Calculations on a neutral N vacancy (VN) in N1 Pu1 Te1 (#129) (24-atom cell) with rVV10 yield a mean outward shift of the defect site's first shell of neighbours of 0.137 Å and a largest shift of a host atom of 0.140 Å.
With BEEF-vdW, we obtain for Na at the Ti position (NaTi) in cubic Laves phase TiCo$_2$ (1 in 8) a substitution energy of 2.80 eV.
Calculations on Na at the Li position (NaLi) in In1 Li1 O8 W2 (#15) (1 in 4) with r2SCAN yield a computed widest gap near the Fermi level of 3.609 eV and a computed gap between filled and empty levels of 3.609 eV.
With LDA, we obtain for Cu2 In1 Ni1 (#123) a density of states within about 0.4 eV of the Fermi level of 0.449 states/eV per atom.
With PBEsol, we obtain for a (100)-oriented film of Bi1 Ge2 Hf1 O8 (about 10 Å thick, with S for the outermost O) a computed band gap of 0.00 eV.
Calculations on the (100) surface of RbBaBr3 (Pmmn) (9.8 Å film) with HSE06 yield a computed smallest direct gap of 4.927 eV.
With PBEsol, we obtain for In1 Nb1 Ta1 (#107) a formation energy of 0.05 eV/atom.
With BEEF-vdW, we obtain for a neutral Sr vacancy in Sr2PtZn3Ga4 (P-4m2) (30-atom cell, from the pure elements) (remark: doubtful: it includes the strain energy of another functional's geometry) a formation energy of 2.76 eV.
With PBEsol, we obtain for a neutral vanadium vacancy (Vac$_{\mathrm{V}}$) (14-fold site) in B2 P1 V5 (#140) (32-atom cell) a density of states within about 0.4 eV of the Fermi level of 0.510 states/eV per atom.
Calculations on SrPtCuGa2 (P4/nmm) with PBEsol yield a formation energy of -0.59 eV/atom.
With PET-MAD-S 1.6 (machine-learned potential), we obtain for the (010) facet of Ag2 S1 Se2 Sn1 (#36) (10.9 Å film) a surface energy of 0.25 J/m2.
Calculations on the (010) facet of Co2 Cu1 F8 Sr1 (#65) (7.2 Å film) with PBEsol yield a largest spin moment on one atom of 2.750 μB.
With r2SCAN+SOC, we obtain for VPdS2 (P-6m2) a density of states within about 0.4 eV of the Fermi level of 0.594 states/eV per atom.
With r2SCAN, we obtain for Pb at the Ga position (PbGa) (site 3 of 5) in Ga5 P4 Sb1 (#8) (1 in 15) a substitution energy of 2.32 eV.
With r2SCAN, we obtain for Cu at the Ni position (CuNi) (site 3 of 4) in Ca1 Ni8 Y3 (#8) (1 in 24) a lattice constant a of 8.717 Å, a lattice constant b of 5.045 Å, a lattice constant c of 8.741 Å, a mean distance from the doped site to its 6 nearest neighbours of 2.527 Å and a change in volume per atom of 0.409 %.
With HSE06, we obtain for the (110) facet of Pb1 S2 (#205) (9.7 Å film) an electron affinity of 2.99 eV.